r2SCAN+rVV10 run on trigonal CaMg₂As₂(0001) with a hexagonal Pt₂Si₃(0001) overlayer, lattice match 2 finished: closest atomic contact across the interface = 2.46 angstrom, interface dipole = 1.35 eV
r2SCAN+rVV10 run on hexagonal GaN(112̄0) with a cubic HfW₂(100) overlayer finished: closest atomic contact across the interface = 2.02 angstrom, interface dipole = -0.544 eV
r2SCAN+rVV10 run on cubic CaTe(100) with a MoSi2-type TaNi₂(112) overlayer finished: closest atomic contact across the interface = 2.52 angstrom, interface dipole = 1.17 eV
r2SCAN+rVV10 run on cubic Gd₂O₃(110) with a hexagonal MgB₂(101̄1) overlayer finished: closest atomic contact across the interface = 1.47 angstrom, interface dipole = 2.01 eV
r2SCAN+rVV10 run on Fd-3m LaRh2(111) on P-6m2 InSe(0001) finished: closest atomic contact across the interface = 2.39 angstrom, interface dipole = -1.52 eV
r2SCAN+rVV10 run on trigonal Pr₂O₂Se(0001) with a fcc Cu(111) overlayer finished: closest atomic contact across the interface = 2.10 angstrom, interface dipole = 1.64 eV
r2SCAN+rVV10 run on P63/mmc C(0001) on Pm-3m Ca3SnO(110) finished: closest atomic contact across the interface = 2.60 angstrom, interface dipole = 1.78 eV
r2SCAN+rVV10 run on α-ThSiO₄(110) with a WC-type MoP(101̄0) overlayer finished: closest atomic contact across the interface = 1.75 angstrom, interface dipole = 1.59 eV
r2SCAN+rVV10 run on tetragonal MoO₂(100) with a tetragonal FePt(100) overlayer finished: closest atomic contact across the interface = 1.82 angstrom, CPD = -2.36 eV
r2SCAN+rVV10 run on I4/mcm TiSb2(101) on Pnma CaSnO3(001), fit 2 finished: closest atomic contact across the interface = 1.76 angstrom, interface dipole = 0.698 eV
r2SCAN+rVV10 run on Cmcm TiSi2(010) on F-43m InP(110) finished: closest atomic contact across the interface = 2.40 angstrom, interface dipole = -0.663 eV
r2SCAN+rVV10 run on rhombohedral Th₃N₄(011̄5) with a marcasite-type NiSb₂(010) overlayer finished: closest atomic contact across the interface = 2.04 angstrom, interface dipole = 1.64 eV
r2SCAN+rVV10 run on orthorhombic CsS(010) with a trigonal PtSe₂(0001) overlayer finished: closest atomic contact across the interface = 3.09 angstrom, interface dipole = 1.36 eV
r2SCAN+rVV10 run on P4/nmm TaMoN(001) on Pnnm OsSb2(101) finished: closest atomic contact across the interface = 2.47 angstrom, interface dipole = -2.26 eV
r2SCAN+rVV10 run on tetragonal CdZnTe₂(100) [zincblende (110)] with an orthorhombic PtSi(101) overlayer finished: closest atomic contact across the interface = 2.71 angstrom, interface dipole = 0.381 eV
r2SCAN+rVV10 run on tetragonal TeO₂(101) with an orthorhombic Cu₂SnTe₃(010) overlayer finished: closest atomic contact across the interface = 1.99 angstrom, interface dipole = 0.138 eV